First-principles data

Pd2SnSb [P-6m2], (10-10) surface | RPBE | RPBE ΔE_ads(*O) 1.31 eV | RPBE E_ad(OH) 0.07 eV | difference in adsorption energy (O minus OH) calculated with the RPBE functional 1.23 eV
Zr₃CuO(001) slab [Cmcm, no. 63] | r2SCAN+rVV10 | WF 3.13 eV
Ag₂P₃O₉ [P6₃/mcm, no. 193] | r2SCAN | ΔE_f -1.76 eV per atom
HfNbSn [I4/mmm, no. 139] | r2SCAN | net magnetic moment μ 0.00 μB/atom
BaSbF₅ [Pbcm, no. 57] | r2SCAN+rVV10 | incompressibility 32 GPa
Mo₃Mn₃C(111) slab [Fd3̄m, no. 227] | r2SCAN (remark: on the Mo side of (111), with the saddle 0.31 eV below the gas) | H₂ dissociation barrier starting from the gas-phase molecule at the r2SCAN level 0 eV
TbMgGa₃(112) slab [I4̄m2, no. 119] | r2SCAN | WF 3.94 eV
Ni(111) slab [Fm3̄m, no. 225], NSP calculation | r2SCAN+rVV10 | surface energy γ 2.65 J/m^2; vs measured: Ni (Fm-3m): mean surface energy 1.94 J/m² (at melting point, in vacuum, zero creep)
Ra₂Y₂O₅ [Pbam, no. 55] | HSE06 | calculated E_gap 4.08 eV
TiMn₂B₄ [Immm, no. 71] | PBEsol | average volume per atom 8.2 Å³/atom
Ba15CrSn8Te24 [P1] | HSEsol (remark: the magnetic order is undecided) | net magnetic moment μ 0.08 μB/atom
Gd₃Cu₃Sb₄ [I4̄3d, no. 220], anion: Sb | r2SCAN | ΔE_hydrolysis (to SbH₃) -1.16 eV per H₂O